Computed values

At the PBE+D3(BJ) level, Mo3 Re1 S8 (Pm, #6) shows a shortest distance from Mo to its first shell of neighbours of 2.397 Å and a longest distance from Mo to its first shell of neighbours of 2.441 Å.
At the PBE level, Hf1 O2 Pb1 S1 (P4/mmm, #123) (at 6 GPa) (remark: without LO-TO splitting) shows a highest zone-center phonon frequency of 509 cm⁻¹.
At the PBEsol level, AlInGa2S6 (R3) (+2.4% biaxial strain in the (0001) plane, other dimensions held) shows a mean electron effective mass of 0.08 electron masses.
At the PBEsol level, bcc Al shows a density of states within about 0.2 eV of the Fermi level of 0.427 states/eV per atom and an energy relative to the fcc structure of 98.54 meV/atom.
According to r2SCAN, Fe4 O7 Rb2 Zn2 (P42/mnm, #136) has a largest spin moment on one atom of 3.530 μB.
At the LDA level, Cl1 Ni3 P1 Y2 (R3m, #160) (under uniaxial strain of +2% in the [0001] direction, other dimensions fixed) shows a density of states within about 0.2 eV of the Fermi level of 0.517 states/eV per atom.
According to r2SCAN, Al1 V1 (P-6m2, #187) has a density of states within about 0.2 eV of the Fermi level of 0.593 states/eV per atom and a mean Fermi velocity of 3.929 10⁵ m/s.
According to WC, Bi1 La1 Pt1 (P-6m2, #187) (at 2 GPa) has a theoretical band gap of 0.00 eV.
According to PBE0@PBE, Al4 As1 Ga2 P1 Sb4 (P3m1, #156) ((0001) in-plane biaxial strain of -2.4%) has a theoretical band gap of 1.43 eV.
At the LDA level, Al1 Cu1 (P-6m2, #187) ((0001) in-plane biaxial strain of +1.6%) shows a density of states within about 0.2 eV of the Fermi level of 0.253 states/eV per atom, an energy relative to the unstrained cell of 4.146 meV/atom and a mean in-plane stress, positive in tension of 3.088 GPa.
According to CHGNet 0.3.0 (machine-learned potential), Sr2TiNbO6 (P4/mmm) (-0.8% biaxial strain in the (100) plane) has an energy relative to the unstrained cell of 1.569 meV/atom and a mean in-plane stress, positive in tension of -2.446 GPa.
According to RPBE, a two-dimensional (2D) nanosheet of Na1 Sb1 Se1 Te1 (+1.2% uniaxial strain along the shortest lattice vector) has an energy relative to the unstrained cell of 0.585 meV/atom and a uniaxial stress, positive in tension of 0.696 N/m.